First-principles data

- the aqueous cleavage of the Si-O bond of Si(OSiH3)2(OH)-OSiH3 (a cluster model of SiO2) by two HF, 3 further explicit waters, etchant at 1 mol/L, its parts already together, associative path: PBE0-D3(BJ)/SMD//B3LYP-D4 (remark: this method missed its lab check; the change with temperature is unreliable) log10 of the per-bond transition state theory rate in s⁻¹ at 80 °C with 1 M preformed etchant complex 0.8
- MgO in Fm-3m, interstitial C, neutral, 2 unpaired electrons, 1e20 defects/cm³: HSE06 (partly with r²SCAN force constants) + T-matrix and Boltzmann transport (remark: the same calculation in r2SCAN missed its lab check; leaves out scattering by the defect's spin or reorientation) lattice thermal conductivity at 300 K with a boundary scattering length of 20 nm 15.4 W m⁻¹ K⁻¹, lattice thermal conductivity at 300 K with a boundary scattering length of 100 nm 23.5 W m⁻¹ K⁻¹, lattice thermal conductivity at 300 K with a boundary scattering length of 1000 nm 31.6 W m⁻¹ K⁻¹
- molybdenum (Mo) in Im-3m, Cd_Mo: r2SCAN meta-GGA relaxation volume in a 216-site supercell 3.1 Å³, shortest defect–Mo distance 2.80 Å, Bader charge on the Cd point-defect atom -0.24 e
- ionization equilibrium [Pd(OH)5(H2O)]⁻ ⇌ H⁺ + [Pd(OH)6]²⁻ in water: ωB97M-V/SMD//B3LYP-D4 with 12 explicit outer waters (remark: this method missed its lab check; the method's mean absolute error on like measurements is 1.6 log units) pKa value at 25 °C 7.5, standard Gibbs free energy change for the reaction at 25 °C 42.9 kJ mol⁻¹
- sigma-5 (310)[001] symmetric tilt grain boundary in fcc Rh with Cu impurity, solute coverage of one atom per 0.91 nm²: RPBE (remark: only its sign in r2SCAN was checked against measurements) Rice-Wang change in cleavage work per impurity atom (negative when embrittling), impurity at its minimum-energy site on either cleaved surface -0.58 eV
- amorphous InGaZnO_x (In/Ga/Zn molar ratio 1/2/1), O vacancy holding one H (charge 0; as H on metal; the missing O was bonded to 1 In and 2 Ga; nearest metals In at 1.5 Å, Ga at 1.8 Å, Zn at 2.3 Å, Ga at 2.8 Å and Zn at 3.7 Å): HSE06 hybrid DFT (remark: not checked against measurements; a learned potential made the glass) excess energy over the mean of the next higher and next lower charge states (positive means never the ground state) 1.96 eV
- zinc-blende InP in F-43m, N on P's site, in the growth that favours it most, with chemical potentials relative to the elements of -1.03 eV for N and -0.71 eV for P: r²SCAN+rVV10 with HSE06 band edges (remark: not checked against measurements) formation energy at the VBM for charge state 0 1.63 eV, formation energy at the VBM for charge state -1 3.38 eV, formation energy at the VBM for charge state -2 5.41 eV, formation energy with the Fermi level at midgap 1.63 eV
- amorphous InGaZnO_x (In/Ga/Zn molar ratio 1/3/2), Ga atom (neighbours O at 1.84, 1.85 and 1.90 Å; H at 1.53 Å; nearest metal Ga at 2.83 Å; 1.53 Å from the defect) at an O vacancy holding one H (charge -1; as H on metal; the missing O was bonded to 3 Ga; nearest metals Ga at 1.6 Å, Ga at 1.8 Å, Ga at 2.1 Å, Ga at 3.4 Å and Ga at 3.6 Å): LAK ΔSCF on r²SCAN geometries (remark: not checked against measurements; a learned potential made the glass; metals trap two of the electrons, and in HSE06 such forms are almost never as stable as charge +1; without the cell's charged background, about 0.2 eV higher per unit of positive charge) Ga 2p chemical shift in binding energy, referenced to the average of all Ga sites in the defect-free film -0.50 eV
- low-density amorphous structure of InGaZnO4 at 4.75 grams per cubic centimetre, O atom (bonded to 1 In, 1 Ga and 2 Zn; 2.98 Å from the defect) at an O vacancy holding two H (charge 0; as two H on metals; the missing O was bonded to 1 Ga and 2 Zn; nearest metals Ga at 1.8 Å, Zn at 2.0 Å, Zn at 2.8 Å, In at 2.9 Å and Ga at 3.7 Å): LAK on r²SCAN geometries (remark: such values missed their lab check; a learned potential made the glass) ¹⁷O quadrupole coupling C_Q (eQV_zz/h) 1.28 MHz
- Pca2₁ ZrO2 with 6.25% Te on the cation sites, stress-free cell, one SQS of composition Zr30Te2O64, uniform +P to -P reversal, polar ↔ spacer layers: DFT (PBEsol) (remark: not checked against measurements; the saddle didn't fully converge; the band's highest image may be no saddle; another path to the same state is lower) ferroelectric switching barrier 110.1 meV per formula unit
- pristine platinum (111) surface, one impact of a neutral 4 eV Xe atom, impact at 45° to the surface normal on a slab at 0 K, incoming line at perpendicular distances of 1.69 and 0.41 Å from two uppermost Pt atoms, depth positive below the highest host atom and negative above: r²SCAN molecular dynamics (remark: one trajectory, not a mean) instantaneous depth of the bombarding particle 143 fs into the trajectory -2.15 Å, instantaneous depth of the bombarding particle 179 fs into the trajectory -2.28 Å, instantaneous depth of the bombarding particle 245 fs into the trajectory -2.83 Å, instantaneous depth of the bombarding particle 305 fs into the trajectory -3.42 Å, instantaneous depth of the bombarding particle 365 fs into the trajectory -3.99 Å, instantaneous depth of the bombarding particle 425 fs into the trajectory -4.55 Å
- decomposition of adsorbed CCHCCHCO to adsorbed CHCCHC and adsorbed CO on the Ru(0001) surface: optB88-vdW//rev-vdW-DF2 (remark: not checked against measurements) reaction energy for separately adsorbed reactants and products -0.43 eV
- gas-phase dissociation SiEtF2⁺ → SiEtF + F⁺: ωB97M-V//ωB97X-D3(BJ) (remark: not checked against measurements) ΔE_diss(0 K) 15.10 eV
- V3B2 in P4/mbm: TASK (remark: not checked against measurements) a-axis ρ₀λ figure of merit in the constant-mean-free-path approximation 17.2 ×10⁻¹⁶ Ω m², c-axis ρ₀λ figure of merit in the constant-mean-free-path approximation 10.1 ×10⁻¹⁶ Ω m², ρλ averaged over directions at constant λ 13.9 ×10⁻¹⁶ Ω m²
- Al-O bond breaking by H2O in the water-solvated Al(OH)2(H2O)-OAl(OH)2(H2O) cluster model of Al2O3, 3 extra explicit H2O, pure water, hydrolysis reaction: r²SCAN-D4/SMD//B3LYP-D4 (remark: this method missed its lab check; the change with temperature is unreliable; the metal has fewer neighbors than in many solids, so may react far more easily than its film; the metal may hold too few waters; ωB97M-V's barriers on metals are below measured ones; forms with a further bridge, which can be much lower, were left out) per-bond log10 TST rate (rate in s⁻¹) in water alone at T = 80 °C 8.0, per-bond log10 TST rate (rate in s⁻¹) in water alone at T = 160 °C 8.3
- transition state for the gas-phase ligand-exchange reaction NbF5 + SiH2Cl2 → NbClF4 + SiH2ClF, singlet PES: ωB97X-D3(BJ) magnitude of the imaginary wavenumber 182 cm-1, net Hirshfeld charge on the first reactant moiety 0.00 e
- loss of C2H4 from YCl3(C2H4) to give YCl3 in the gas phase: PBE0-D3(BJ)//ωB97X-D3(BJ) (remark: not checked against measurements) BDE at 0 K 0.80 eV
- HfO2 in the tetragonal P42/nmc structure with Sc replacing 6.25% of the cations, charge-balanced by vacancies on 1.56% of the O sites, epitaxially strained to the (001) plane of the polar phase at -1% biaxial strain, in its own lowest-energy orientation, single Hf30Sc2O63 SQS: r2SCAN meta-GGA (remark: not checked against measurements) orientationally averaged ε∞ 4.72
- gaseous AgF2⁻, singlet, anion of: silver difluoride: ωB97X-D3(BJ) Ag partial atomic charge (Hirshfeld) 0.11 e, Hirshfeld charge per F atom -0.56 e
- yttrium-doped Hf0.5Zr0.5O2 in the polar Pca2_1 phase, Y on 6.25% of cation sites with compensating V_O on 1.56% of O sites, (111) film with εxx = εyy = -1% in the film plane, one quasirandom Hf15Zr15Y2O63 supercell, monodomain, index 1 for the long axis, index 3 for the polarization direction relative to fluorite: DFT (PBEsol) (remark: not checked against measurements) e33 -1.42 C m⁻², e31 -0.98 C m⁻², e32 -1.47 C m⁻², e15 -0.13 C m⁻², e24 0.73 C m⁻²
- Gd-doped wurtzite AlN with Gd on 33.3% of cation sites, (0001) layer, -3% biaxial strain, one quasi-random Al32Gd16N48 structure, lowest polarization-inversion path found with no constraint on the path, 48 formula units: HSE06 on r²SCAN+rVV10 geometries (remark: not checked against measurements; the path passes a structure below both polar states) ferroelectric switching barrier 8.5 meV per formula unit
- Si–O bond scission by the OH⁻ ion in water for the SiH3–OSiH3 cluster model of hydrogen silsesquioxane (HSQ), associative pathway, 3 additional explicit waters, etchant concentration 1 mol/L: r²SCAN-D4/SMD//B3LYP-D4 (remark: this method missed its lab check; rough, as its top isn't a saddle) ΔG‡(25 °C, largest rise from reactants or any earlier minimum) 35.9 kJ mol⁻¹, log10(k_Eyring/s⁻¹) per bond at 25 °C with 1 mol/L etchant 6.5
- Si–N scission of a water-solvated silicon nitride cluster (Si(OH)3-NHSi(OH)3) by HF in combination with the H3O⁺ cation, associative mechanism, 3 additional explicit waters, preformed etchant complex at 1 mol/L: r²SCAN-D4/SMD//B3LYP-D4 (remark: this method missed its lab check) G_rel of the reactant complex (RC) at 25 °C, with the infinitely separated reactants set to zero 15.6 kJ mol⁻¹, free energy of the adduct intermediate relative to the isolated reactants at 25 °C -30.9 kJ mol⁻¹, Gibbs free energy of TS2 (Si–N bond cleavage) relative to the separated reactants at 25 °C -10.8 kJ mol⁻¹, product-complex free energy at 25 °C, referenced to the free reactants -77.5 kJ mol⁻¹
- Al2O3(0001) (α phase, clean surface), C atom (in C3H9Si; bonded to 3 H and Si; one of 3 alike) of the adsorbed product of the step SiMe3(NMe2) → SiMe3* + NMe2*, 0.73 nm⁻² coverage: r²SCAN ΔSCF on r²SCAN+rVV10 geometries (remark: its lab check passed, but had no case like this; the product may have lower forms) C 1s XPS peak position on a binding-energy scale zeroed at the adsorbate-free surface's vacuum level and calibrated with one measured line 288.17 eV